First-principles data

With r2SCAN, we obtain for a neutral S self-interstitial in SnSrS3 in Cmcm (30-atom supercell) a largest shift of a host atom of 0.466 Å.
With HSE03, we obtain for the (0001) surface of NbNi3 in P63/mmc (6.4 Å film) (remark: doubtful: it includes the strain energy of another functional's geometry) a surface energy of 2.27 J/m².
Calculations on SnPd5Y in P4/mmm with PET-OMAD-S (machine-learned potential) yield an elastic constant C44 of 63.44 GPa and a Poisson's ratio (Hill average) of 0.341.
With rSCAN, we obtain for a neutral vacancy on the C sublattice in TaTiCN in R3m (28-atom supercell) a density of states within about 0.4 eV of the Fermi level of 0.373 states/eV per atom.
Calculations on the (010) surface of YSbS3 in P21/m (10.1 Å film) with vdW-DF3-opt1 (remark: doubtful: it includes the strain energy of another functional's geometry) yield a surface energy of 0.62 J/m².
Calculations on AgAuTiMg in F-43m with HSE12 yield a density of states within about 0.4 eV of the Fermi level of 0.423 states/eV per atom.
Calculations on H substituting for O (site 1 of 4) in LaVO4 in P21/c (1 in 16) with r2SCAN yield a net spin moment of the cell of 1 μB and a largest spin moment on one atom of 0.687 μB.
With r2SCAN+D3(BJ), we obtain for a neutral Hf interstitial in HfVS2Se2 in Cm (36-atom cell) a largest shift of a host atom of 0.377 Å.
Calculations on a (100)-oriented surface of AlAu4Ti3 in I4/mmm (d_slab = 8.8 Å) with PBEsol yield a net moment of 0.24 μB per atom.
Calculations on Zn at the Ga position in GaNb2N in P6_3/mmc (12.5% Zn doping) with HSE06 yield a density of states within about 0.4 eV of the Fermi level of 0.362 states/eV per atom.
With r2SCAN, we obtain for Sn2La2Sr in P4/mbm an energy of formation of -0.78 eV per atom.
Calculations on a (11-20)-oriented surface of PdRh2Ru in R-3m (d_slab = 6.7 Å) with HSE12 yield a calculated band gap of 0.00 eV.
With PBEsol, we obtain for Pb at a substitutional site in fcc elemental rhodium (1 out of 27) a substitution energy of 1.05 eV.
With WC, we obtain for PdGaCu2Zr8 in P422 a calculated band gap of 0.00 eV.
With r2SCAN+SOC, we obtain for a (11-20)-oriented surface of Sc2Y3 in R-3m (d_slab = 3.4 Å) (remark: doubtful: it includes the strain energy of another functional's geometry) a surface energy of 1.25 J/m².
Calculations on Sn3RuY in I4mm with TM yield a density of states within about 0.4 eV of the Fermi level of 0.414 states/eV per atom.
With vdW-DF, we obtain for Lu2MnSe4 in I41/amd a largest spin moment on one atom of 4.360 μB.
With r2SCAN, we obtain for InCo3N in Pm-3m a density of states within about 0.4 eV of the Fermi level of 0.413 states/eV per atom, a spin polarisation near the Fermi level of -53.34 % and a largest spin moment on one atom of 1.125 μB.
Calculations on a neutral vacancy on the Cl sublattice (8-fold site) in α-Gd2NCl3 (24-atom supercell) with HSE06 (remark: doubtful) yield a largest spin moment on one atom of 6.886 μB.
Calculations on Sn at the Sb position in Al4As3Sb in Amm2 (1 out of 4) with LDA yield a calculated gap between filled and empty levels of 0.000 eV and a calculated widest gap near the Fermi level of 0.336 eV.
With WC, we obtain for a (110)-oriented surface of AlInP2 in I-42d (d_slab = 6.0 Å) a calculated smallest direct gap of 0.719 eV. In experiments on Al0.5In0.5P (alloy, F-43m), the smallest direct gap is 2.61 eV (film, 6e+17 carriers per cm³, p-type cladding layer in laser structure, photoreflectance).
With r2SCAN, we obtain for a (11-20)-oriented surface of Zn2AgSc4Mg in R-3m (d_slab = 4.8 Å) a density of states within about 0.2 eV of the Fermi level of 1.229 states/eV per atom.
Calculations on a neutral Ta antisite on the Hf site in Ta3HfC4 in Cmmm (32-atom supercell) with r2SCAN+D3(BJ)-ATM yield a density of states within about 0.4 eV of the Fermi level of 0.288 states/eV per atom.
Calculations on Zn2HgMgTe3Se in P1 with vdW-DF2 yield a calculated band gap of 0.63 eV.
With r2SCAN, we obtain for Al at the Ge position in NiIrGe2Si2 in R-3m (1 out of 8) a density of states within about 0.4 eV of the Fermi level of 0.269 states/eV per atom.
With PBEsol+SOC, we obtain for a (11-20)-oriented surface of CeNaSe2 in R-3m (d_slab = 12.7 Å) (remark: doubtful: differences from other cells or methods may come from unequal k-meshes, smearings or other settings) a largest spin moment on one atom of 0.956 μB and a largest orbital moment on one atom, in size of 0.748 μB.
With HSE06, we obtain for Y at the Zr position in In2Ni3PdZr2 in P-4m2 (1 out of 8) a density of states within about 0.4 eV of the Fermi level of 0.502 states/eV per atom.
Calculations on a neutral Te-on-Pt antisite in a sheet of PtTeCl2 (32-atom cell) with r2SCAN+D3(BJ)-ATM yield a calculated widest gap near the Fermi level of 1.768 eV and a calculated gap between filled and empty levels of 1.768 eV.
With HSE12s, we obtain for MoSmO4 in I4_1/amd a largest spin moment on one atom of 4.939 μB.
With HSE06, we obtain for a neutral vacancy on the S sublattice (site 4 of 4) in a sheet of PtHf3S8 (36-atom supercell) (remark: doubtful) an ionization potential of 6.81 eV.
Calculations on Au substituting for Pt in LuPtAs in P63/mmc (1 in 12) with PBEsol (remark: doubtful) yield a substitution energy of 0.72 eV.
With LDA, we obtain for Y at the Ca position in C2A (Ca2Al2O5) in Ima2 (1 out of 8) (remark: doubtful: it includes the strain energy of another functional's geometry) a substitution energy of 0.82 eV.